{"compound": "(0001) face of ruthenium with 25% of its hcp hollows filled by oxygen in a 2×2 superstructure", "system": "Cl atom (in Cl2Si; bonded to Si, and to Ru of the surface) of reacted SiCl4 (split into Cl2Si (on O and Ru) and 2 × Cl (on Ru)), θ = 0.99 nm⁻²", "method": "r2SCAN ΔSCF on r2SCAN+rVV10 geometries", "remark": "not checked against measurements; other products may be lower", "ΔBE(Cl 2p3/2) vs. Cl bonded to Si in SiCl4(g) (adsorbate-free surface work function Φ added) [eV]": -2.74, "Cl 2p3/2 XPS shift due to initial-state effects, relative to Si-bound Cl in SiCl4 vapor, after adding the work function of the surface without adsorbate [eV]": 0.18, "screening term in ΔEB(Cl 2p3/2) relative to Si-bound Cl in SiCl4(g), with the adsorbate-free work function φ added to the Fermi-referenced EB [eV]": -2.92}
{"compound": "hydroxylated α-Al2O3(0001) surface with 15.3 bridging OH groups per nm²", "system": "Cl atom (bonded to Zr; accepting an H bond from O; one of 4 alike) of intact adsorbed ZrCl4, θ = 0.73 nm⁻²", "method": "HSE06 ΔSCF on r2SCAN+rVV10 geometries", "remark": "not checked against measurements", "Cl 2p3/2 BE shift (reference: Cl attached to Zr in ZrCl4 vapor) [eV]": -3.96}